formula & symmetry & case & measured & functional & result \\
\hline
InCuAg4 (1 1 0) & P4/mmm, tetragonal & 6.3 Å film & - & r2SCAN & vacuum work function 4.29 eV \\
rhombohedral NbLiO3 & R3c, rhombohedral & substitutional potassium impurity at the lithium site (K_Li), 1 in 8 & undoped NbLiO3 (R3c): band gap 4.19 eV (ultraviolet reflectivity) & PBEsol & calculated largest energy gap near the Fermi level 3.153 eV; calculated occupied-unoccupied gap 3.153 eV \\
Pd4W & I4/m, tetragonal & - & - & r2SCAN & atomic volume 14.9 Å^3/atom \\
Ti2VSi3 & Amm2 & - & - & PET-OMat-S (machine-learned potential) & arithmetic mean of the Voigt and Reuss shear moduli 72.19 GPa; E_VRH 185.7 GPa; ν_VRH 0.286; longitudinal wave speed c_L in a polycrystal 7.282 km s⁻¹; v_t (polycrystal) 3.986 km s⁻¹; Debye temperature Θ_D from the average sound velocity 548.2 K \\
ScAgGa & P-6m2 & - & - & r2SCAN & unit cell dimension a 4.461 angstrom; lattice parameter c 3.208 angstrom \\
alpha-NaVO3 & C2/c & N substituting for O (2-fold site), 1 in 24 & - & PBEsol & calculated occupied-unoccupied gap 0.444 eV \\
RhCaP (0 0 1) & P213, cubic & 12.3 Å film & - & vdW-DF3-opt1 & vacuum work function 4.00 eV \\
NaPbIrH6 & F-43m & (110) surface, 10.4 Å film & - & HISS & E_vac − E_VBM 5.66 eV \\